First-principles data

According to r2SCAN+rVV10, a C atom (bonded to H and N) of gaseous hydrogen cyanide (HCN) (single molecule in vacuum) has an internuclear distance of the carbon-hydrogen bond of 1.07 Å and an internuclear distance of the carbon-nitrogen bond of 1.15 Å.

According to B3LYP-D4/C-PCM, the second intermediate in the aqueous cleavage of the Si-O bond of Si(OH)3-OTi(OH)3 (a cluster model of a silicate of Ti) by HF (3 further explicit waters, etchant at 1 mol/L, associative path; at this point: adduct) has a Si–O_LG distance (LG: leaving group) of 1.885 Å, a new Si–F bond length of 1.706 Å and an angle between the newly formed bond and the leaving-group bond of 177 °.

At the RPBE ΔSCF on r2SCAN+rVV10 geometries level, a C atom (bonded to 3 H and O) of intact adsorbed SiMe3(OMe) on O-covered Mo(110) (0.50 ML, threefold sites, 2×1) (θ = 0.89 nm⁻²) (remark: its lab check passed, but had no case like this; at best metastable, as a reacted form is lower) shows a C 1s core-level binding energy relative to E_F (calibrated against one experimental peak) of 286.12 eV.

According to LDA on r2SCAN geometries, slip by 1/2[1-10] on (111) in InAs in F-43m (in the glide set) (remark: not checked against measurements) has an unstable stacking fault energy γ_usf with in-plane relaxation also allowed of 1093 mJ/m².

According to LAK on r2SCAN geometries, an O atom (bonded to 1 Ga and 2 Zn; 3.11 Å from the defect) at an O vacancy holding one H (charge +1; as H on metal; the missing O was bonded to 1 In and 2 Zn; nearest metals Zn at 1.5 Å, Zn at 1.6 Å, In at 2.5 Å, Ga at 2.9 Å and Zn at 3.4 Å) in low-density a-InGaZnO₄ (ρ = 5.53 g/cm³) (remark: such values missed their lab check; a learned potential made the glass) has a ¹⁷O QCC (C_Q) of 4.30 MHz.

At the PBEsol on r2SCAN+rVV10 geometries level, a (0001)-cut slab of B4 (wurtzite, P63mc) ZnO with 3 cationic layers and vacuum on both sides ((2×2) surface cell of 36 Å², F⁻ added to the positive face and H⁺ to the negative face, 2 of each) (remark: not checked against measurements) shows a surface energy σ (mean of both faces, relative to the crystal and free HF at 0 K) of 0.32 J/m^2 and an energy with respect to bulk wurtzite (P63mc) and gas-phase HF at 0 K of 121.9 meV per cation.

At the RPBE on rescaled r2SCAN geometries level, interstitial H paired with interstitial O in Al (aluminum) in Fm3̄m (cell with 108 lattice sites, solute–solute distance 2.64 Å, 1 bridging host atom, H 4-fold and O 4-fold coordinated to Al) (remark: not checked against measurements; takes r2SCAN's k-mesh correction, which is too large for this functional) shows a pair binding energy (positive when binding is favorable) of 0.060 eV.

At the ωB97M-V//ωB97X-D3(BJ) level, the dissociation of gas-phase Mn(O₂CH)⁻ into Mn and O₂CH⁻ (remark: not checked against measurements) shows an energy of dissociation at 0 K of 1.15 eV.

According to r2SCAN on HSE06 geometries, the Co_Si defect in 4H-silicon carbide in P6₃mc (4H polytype, charge -2, spin 3/2, on the hexagonal site of Si, about C3v symmetry, nucleus: Si with 4 C at 1.82 to 1.91 Å, 3.07 Å from the atom with the most spin, mean of 3 alike) has a spin density integrated over the atom's Voronoi cell of 0.012 electrons.

At the rev-vdW-DF2 level, the surface reaction CH₂CHCHCH₂* + O* ⟶ CH₂CHCCH₂* + OH* on the Ir(211) slab (remark: this method missed its lab check) shows a barrier height from the separately adsorbed reactants of 2.16 eV.

According to LAK on r2SCAN geometries, InGaZnO₄:Ce (R3m, 25% substitution on the In site, [Ce] = 3.1×10²¹ cm⁻³) (crystalline, Ga and Zn in distinct layers, ordered neutral dopants, lattice constants fixed at pristine r2SCAN values, SOC neglected) (remark: the same calculation in HSE06 missed its lab check; dopant states pin the Fermi level, so the carrier count is an estimate) has a computed E_g(doped) − E_g(undoped), taken between host-like band edges of 0.319 eV.

According to r2SCAN+rVV10//rev-vdW-DF2, AlH₃Cl_ads + WOCl₃_ads → WHOCl₃_ads + AlH₂Cl_ads over W(110) (remark: this method puts whole depositions too far uphill) has a reaction energy relative to isolated adsorbed species, without coadsorbate interactions of 0.46 eV.

According to r2SCAN+rVV10, a free-standing (111) film of 5 cation layers cut from polar orthorhombic (Pca21) HfO2 (polar axis c, with 2 × (O replaced by 2 F) on each face per 45 Å² cell) (remark: not checked against measurements; it may have no barrier to the lower form; only metastable) has a relative change in interlayer spacing from the bulk value for cation layers 1 and 2 (layer 1 at the positive face of the polarisation) of 4.7 %, a relative change in interlayer spacing from the bulk value for cation layers 2 and 3 (layer 1 at the positive face of the polarisation) of 0.6 %, a relative change in interlayer spacing from the bulk value for cation layers 3 and 4 (layer 1 at the positive face of the polarisation) of 0.9 % and a relative change in interlayer spacing from the bulk value for cation layers 4 and 5 (layer 1 at the positive face of the polarisation) of 1.3 %.

According to HSE06 + transition-state theory with a kT/h prefactor, an O vacancy near the HfO₂/SiO₂/Si₀.₇₅Ge₀.₂₅(001) interface (Si₀.₇₅Ge₀.₂₅ strained to Si) (0.3 Å into the Si0.75Ge0.25 from interface 1, the upper (001) face of Si0.75Ge0.25 against SiO2, total charge 0, reaction: Si-Si + NH3 → Si-NH2 + H-Si) (remark: one path at one site in one model; not checked against measurements) has an order of magnitude, log10(k/s⁻¹), of the forward rate with zero-point vibrational energy correction at 125 °C of -32.9, an order of magnitude, log10(k/s⁻¹), of the forward rate with zero-point vibrational energy correction at 400 °C of -14.0, a base-10 logarithm of the reverse rate constant (s⁻¹) including zero-point energy at 125 °C of -3.5 and a base-10 logarithm of the reverse rate constant (s⁻¹) including zero-point energy at 400 °C of 3.4.

According to BEEF-vdW on rescaled rev-vdW-DF2 geometries, Zr substituting for one Co atom at a depth of 0.7 Å in Si-terminated CoSi₂(111) (remark: the same calculation in rev-vdW-DF2 missed its lab check on pure metals; the thin clean slab is slightly more stable with its upper planes slid; reference state: a host atom moved far off its site) has an energy of segregation from the corresponding site 3.8 Å deep to this site (negative if favorable) of -1.05 eV.

At the r2SCAN-D4//PBE0-D3(BJ) level, the gas-phase reaction Hf(NEt2)4 → Hf(NHEt)(NEt2)3 + C2H4 (remark: not checked against measurements) shows a 298 K reaction enthalpy of 74.7 kJ mol⁻¹.